1. GaF$_3$ (01$\bar{1}$2) facet at its site of sixfold coordination, reaction Ga* + 3 F* + 3 SiCl4(g) → Ga vacancy + GaCl3(g) + 3 SiFCl3(g) at a top Ga atom (originally bonded to 6 F), surface unit cell of 2.01 nm²: rev-vdW-DF2//r²SCAN+rVV10 (remark: r2SCAN+rVV10 missed its lab check on which materials etch) energy change of the overall reaction per etched atom 1.07 eV
2. adsorbate-free amorphous Al$_2$O$_3$, reaction Al* + 3 HCOOH(g) → Al vacancy holding 3 H + Al(HCOO)3(g) at a top Al atom (originally bonded to 3 O), surface unit cell of 1.11 nm²: HSE06-D3(BJ)//r²SCAN+rVV10 (remark: r2SCAN+rVV10 missed its lab check on which materials etch; one patch of a glass that a learned potential made) energy change of the overall reaction per etched atom -2.61 eV
3. bare Cu$_2$O(111) surface, reaction Cu* + CH3COOH(g) → Cu vacancy holding 1 H + Cu(CH3COO)(g) at a top Cu atom (originally bonded to 1 O), surface unit cell of 1.24 nm²: RPBE//r²SCAN+rVV10 (remark: r2SCAN+rVV10 missed its lab check on which materials etch; its electronic state is in doubt) energy change of the overall reaction per etched atom 1.58 eV
4. fluorinated m-HfO$_2$($\bar{1}$11) with 18.3 F/nm², reaction Hf* + 4 F* + 3 Si(CH3)3(OCH3)(g) → Hf vacancy + HfF(OCH3)3(g) + 3 SiF(CH3)3(g) at a top Hf atom (originally bonded to already come out onto the surface, 6.3 Å from its site, and has 6 F), rebuilt surface structure, A$_{cell}$ = 1.31 nm²: RPBE//r²SCAN+rVV10 (remark: r2SCAN+rVV10 missed its lab check on which materials etch; the surface has many rebuilt forms, and lower ones may exist; the surface is metastable, as it has a lower form) energy change of the overall reaction per etched atom 0.67 eV
5. bulk ZnO (P63mc), etch reaction ZnO(s) + 2 HCl(g) + 2 NH3(g) → ZnCl2(NH3)2(g) + H2O(g): ωB97M-V//r²SCAN+rVV10 (remark: only r2SCAN+rVV10 has a lab check's verdict) energy change of the overall reaction per etched atom -1.74 eV
6. fluorinated (010)-oriented beta-phase Ga$_2$O$_3$, fluorine areal density 11.6×10¹⁴ cm⁻², reaction Ga* + 3 F* + 2 iPrOH(g) → Ga vacancy + GaF(OiPr)2(g) + 2 HF(g) at a top Ga atom (originally bonded to 3 F and 2 O), surface unit cell of 1.37 nm²: rev-vdW-DF2//r²SCAN+rVV10 (remark: r2SCAN+rVV10 missed its lab check on which materials etch; the surface is metastable, as it has a lower form) energy change of the overall reaction per etched atom 4.31 eV
7. α-AlF$_3$(01$\bar{1}$2) (CN = 5 site), reaction Al* + 3 F* + SiH4(g) → Al vacancy + AlHF2(g) + SiH3F(g) at a top Al atom (originally bonded to 5 F), surface unit cell of 1.92 nm²: rev-vdW-DF2//r²SCAN+rVV10 (remark: r2SCAN+rVV10 missed its lab check on which materials etch) energy change of the overall reaction per etched atom 5.17 eV
8. ScF$_3$ bulk (Pm-3m), etch reaction ScF3(s) + H(Me2amd)(g) → ScF2(Me2amd)(g) + HF(g) (Me2amd = N,N'-dimethylacetamidinate): rev-vdW-DF2//r²SCAN+rVV10 (remark: only r2SCAN+rVV10 has a lab check's verdict) energy change of the overall reaction per etched atom 3.20 eV
9. amorphous HfO2 with 6.7 F per nm², reaction Hf* + 4 F* + Si(CH3)3(OCH3)(g) → Hf vacancy + HfF3(OCH3)(g) + SiF(CH3)3(g) at a top Hf atom (originally bonded to 5 F and 1 O), 1.19 nm² cell: r²SCAN+rVV10 (remark: this method missed its lab check on which materials etch; one patch of a glass that a learned potential made; the surface is metastable, as it has a lower form) energy change of the overall reaction per etched atom 4.13 eV
10. ZrF$_4$ bulk (C2/c), etch reaction ZrF4(s) + CO(g) → ZrF4(CO)(g): ωB97M-V//r²SCAN+rVV10 (remark: only r2SCAN+rVV10 has a lab check's verdict) energy change of the overall reaction per etched atom 2.32 eV
11. bulk HfF4 (C2/c), etch reaction HfF4(s) + 2 HCl(g) → HfF2Cl2(g) + 2 HF(g): HSE06-D3(BJ)//r²SCAN+rVV10 (remark: only r2SCAN+rVV10 has a lab check's verdict) energy change of the overall reaction per etched atom 2.63 eV
12. SrF$_2$(111), reaction Sr* + 2 F* + SiH4(g) → Sr vacancy + SrHF(g) + SiH3F(g) at a top Sr atom (originally bonded to 7 F), surface unit cell of 1.29 nm²: rev-vdW-DF2//r²SCAN+rVV10 (remark: r2SCAN+rVV10 missed its lab check on which materials etch) energy change of the overall reaction per etched atom 7.33 eV
13. bulk Cu (Fm-3m), etch reaction Cu(s) + 2 HCl(g) + 2 NH3(g) → CuCl2(NH3)2(g) + H2(g): r²SCAN+rVV10 energy change of the overall reaction per etched atom -0.89 eV
14. HfF$_4$(100), reaction Hf* + 4 F* + iPrOH(g) → Hf vacancy + HfF3(OiPr)(g) + HF(g) at a top Hf atom (originally bonded to 6 F), surface unit cell of 1.52 nm²: HSE06-D3(BJ)//r²SCAN+rVV10 (remark: r2SCAN+rVV10 missed its lab check on which materials etch) energy change of the overall reaction per etched atom 3.50 eV
15. MgCl$_2$(10$\bar{1}$4), reaction Mg* + 2 Cl* + HBr(g) → Mg vacancy + MgClBr(g) + HCl(g) at a top Mg atom (originally bonded to 5 Cl), surface unit cell of 1.56 nm²: ωB97M-V//r²SCAN+rVV10 (remark: r2SCAN+rVV10 missed its lab check on which materials etch) energy change of the overall reaction per etched atom 3.30 eV
16. LaF$_3$(0001), reaction La* + 3 F* + 3 SiCl4(g) → La vacancy + LaCl3(g) + 3 SiFCl3(g) at a top La atom (originally bonded to 9 F), surface unit cell of 1.33 nm²: HSE06-D3(BJ)//r²SCAN+rVV10 (remark: r2SCAN+rVV10 missed its lab check on which materials etch) energy change of the overall reaction per etched atom 4.52 eV
17. LiF(100), reaction Li* + F* + C2H6(g) → Li vacancy + Li(C2H5)(g) + HF(g) at a top Li atom (originally bonded to 5 F), surface unit cell of 1.18 nm²: RPBE//r²SCAN+rVV10 (remark: r2SCAN+rVV10 missed its lab check on which materials etch) energy change of the overall reaction per etched atom 6.00 eV
18. NiCl$_2$(10$\bar{1}$4), reaction Ni* + 2 Cl* + DME(g) → Ni vacancy + NiCl2(DME)(g) (DME = 1,2-dimethoxyethane) at a top Ni atom (originally bonded to 5 Cl), surface unit cell of 1.44 nm²: RPBE//r²SCAN+rVV10 (remark: not checked against measurements) energy change of the overall reaction per etched atom 1.04 eV
19. fluorinated bixbyite Y$_2$O$_3$(111), F areal density 3.1 × 10¹⁴ cm⁻², reaction Y* + 3 F* + CH4(g) → Y vacancy + YF2(CH3)(g) + HF(g) at a top Y atom (originally bonded to 3 O and 3 F), surface unit cell of 1.94 nm²: RPBE//r²SCAN+rVV10 (remark: r2SCAN+rVV10 missed its lab check on which materials etch) energy change of the overall reaction per etched atom 8.75 eV
20. bulk Rh (Fm-3m), etch reaction Rh(s) + HCOOH(g) → Rh(HCOO)(g) + 0.5 H2(g): r²SCAN+rVV10 energy change of the overall reaction per etched atom 4.65 eV
21. CoCl2(10-14), reaction Co* + 2 Cl* + 2 CO(g) → Co vacancy + CoCl2(CO)2(g) at a top Co atom (originally bonded to 5 Cl), 1.49 nm² cell: RPBE//r²SCAN+rVV10 (remark: not checked against measurements; another spin state is close in energy) energy change of the overall reaction per etched atom -0.79 eV
22. BaF$_2$ bulk (Fm-3m), etch reaction BaF2(s) + HI(g) → BaFI(g) + HF(g): r²SCAN+rVV10 energy change of the overall reaction per etched atom 3.60 eV
23. a-AlOF, reaction Al* + 3 F* + 2 C2H6(g) → Al vacancy + AlF(C2H5)2(g) + 2 HF(g) at a top Al atom (originally bonded to 4 F and 2 O), rebuilt surface structure, A$_{cell}$ = 1.39 nm²: RPBE//r²SCAN+rVV10 (remark: r2SCAN+rVV10 missed its lab check on which materials etch; one site of one small amorphous model) energy change of the overall reaction per etched atom 6.84 eV
24. CuCl bulk (F-43m), etch reaction CuCl(s) + CH3COOH(g) → Cu(CH3COO)(g) + HCl(g): RPBE//r²SCAN+rVV10 (remark: only r2SCAN+rVV10 has a lab check's verdict) energy change of the overall reaction per etched atom 2.18 eV
25. bulk LaCl3 (P63/m), etch reaction LaCl3(s) + 2 NH3(g) → LaCl3(NH3)2(g): RPBE//r²SCAN+rVV10 (remark: only r2SCAN+rVV10 has a lab check's verdict) energy change of the overall reaction per etched atom -0.25 eV
26. bare (110) surface of rutile SnO$_2$, reaction Sn* + 4 HCOOH(g) → Sn vacancy holding 4 H + Sn(HCOO)4(g) at a top Sn atom (originally bonded to 5 O), surface unit cell of 1.29 nm²: HSE06-D3(BJ)//r²SCAN+rVV10 (remark: r2SCAN+rVV10 missed its lab check on which materials etch; sensitive to the slab's thickness; the last uptake includes an O atom's return to its site) energy change of the overall reaction per etched atom -1.53 eV